First-principles data

When a Si-for-P substitution (Si_P) in P2Pd [C2/c] is calculated with r2SCAN with HSE06 band edges, the acceptor ionization energy (0/-) is 0.02 eV and the (0/-) level's depth below the conduction band minimum is 0.98 eV. We ran r2SCAN+rVV10 on the (101) facet of O5SeU [P2_1/m] (terminated by 2 O over 2 O and O, from the bulk band edges) and found that its IP is 7.8 eV. We ran r2SCAN+rVV10 on I2Yb [P-3m1] and found that its calculated band gap of the monolayer is 0.96 eV, its calculated lowest single-layer direct bandgap is 1.00 eV and its calculated monolayer band gap with spin-orbit coupling is 0.46 eV. We ran r²SCAN on the (001) facet of GaO [P4_12_12] (terminated by Ga over O) and found that its Δz of surface Ga (positive away from the slab center) is -0.86 angstrom. When the (130) facet of BN2Zr4 [Cmcm] (terminated by ZrB over 2 Zr) is calculated with r²SCAN, the mean tensile surface stress (τ_11 + τ_22)/2 is 2.8 N/m. We ran r2SCAN with HSE06 band edges on a C-for-O substitution (C_O) in Ag2BaO2 [I4_1/amd] and found that its number of unpaired electrons in the +3 charge state is 1, its number of unpaired electrons in the +2 charge state is 0.00, its number of unpaired electrons in the +1 charge state is 1, its number of unpaired electrons in the -1 charge state is 1 and its number of unpaired electrons in the -2 charge state is 0.00. When a Ca-for-Ga substitution paired with a F-for-N substitution (Ca_Ga–F_N) in hexagonal GaN is calculated with HSE06, the total spin moment for q = +1 is 0 Bohr magnetons and the total spin moment for q = -1 is 0 Bohr magnetons. We ran HSE06 on migration of the Pt interstitial in ordered zinc-blende GeSi (q = 0) and found that its E_mig for diffusion in three dimensions is 0.53 eV. We ran r²SCAN on the (110) facet of C3Sc4 [I-43d] (terminated by half a layer of C over C and Sc, from the bulk band edges) and found that its electron affinity χ is 3.0 eV. We ran r2SCAN+rVV10 with HSE06 band edges on Mg vacancy in MgIn2SnAs4 [I-42m] (in the growth that favours it most) (remark: further charges may be stable) and found that its E_f(q = +2, E_F = E_VBM) is 1.70 eV, its E_f(q = +1, E_F = E_VBM) is 2.16 eV, its E_f(q = 0, E_F = E_VBM) is 2.62 eV and its E_f(q = -2, E_F = E_VBM) is 2.96 eV. When a chemically disordered alloy of Gd2Si0.25Ge0.75O5 [P2_1/c] is calculated with r²SCAN, the E_f is -3.2 eV atom⁻¹. We ran r²SCAN on Ba2Cu3O5 [Cmmm] and found that its net magnetic moment μ is 0.0 μ_B/atom. When F12MnP2 [P-1] is calculated with r2SCAN+U+rVV10, the E_exf is 14.1 meV Å⁻², the layer exfoliation energy (ΔE_exf) is 21 meV per atom, the ionization potential of the 2D sheet is 9.59 eV and the monolayer EA is 3.50 eV. We ran HSE06 on the (10-11) facet of α-quartz-type AsGaO4 (terminated by half a layer of Ga over GaO, from the bulk band edges) and found that its electron affinity χ is 4.8 eV. When a neutral vacancy on the Sr sublattice (V_Sr) in tetragonal HfO3Sr (Sr-rich) is calculated with r²SCAN, the formation energy is 9.7 eV. When the (110) facet of layered perovskite MoO4Sr2 [I4/mmm] (terminated by half a layer of O over Sr2MoO2) is calculated with r²SCAN, the surface energy γ̄ (mean of top and bottom surfaces) is 1.10 J/m² and the half the trace of the mean surface stress tensor (tensile positive) is 1.5 N/m. We ran r²SCAN on the (100) facet of layered antiperovskite I2Na4O (terminated by I2Na4O over I2Na4O, from the bulk band edges) and found that its IP is 4.6 eV. When Br4NaU [C2/m] is calculated with r2SCAN+rVV10, the absolute local spin moment on U including SOC is 2.64 Bohr magnetons and the spin contribution to the total magnetic moment with SOC is 2.90 μB per formula unit. We ran r²SCAN on the (111) facet of GeSi7 [P-43m] (terminated by 4 Si over GeSi3) and found that its work function φ is 4.7 eV. When the (111) surface of ZnSeO4·H2O [C2/c] (ending in H over H, O, O and O, from the bulk band edges) is calculated with HSE06, the electron affinity χ is 3.8 eV. When Al on S's site in CaAl4S7 [Pmn21] (site 4b at 0.24 0.82 0.35, in the growth that favours it most) is calculated with r2SCAN with HSE06 band edges (remark: further charges may be stable), the E_f(q = -3, E_F = E_VBM) is 13.90 eV. We ran r²SCAN on the (0001) surface of K4Ru(NO2)6 [R-3] (ending in K over 3 O, from the bulk band edges) and found that its electron affinity χ is 1.6 eV. We ran r2SCAN+rVV10 on a chemically disordered alloy of Cu0.35Ag0.65GaTe2 [I-42d] and found that its mean separation between nearest-neighbor copper and tellurium atoms is 2.58 angstrom and its mean separation between nearest-neighbor silver and tellurium atoms is 2.75 angstrom. When Sr on Zr's site next to interstitial F in monoclinic ZrO2 [P21/c] is calculated with HSE06 (remark: Sr_Zr–F_i can rearrange into a lower defect; shallow levels aren't counted), the lowest stable net charge is -3 e.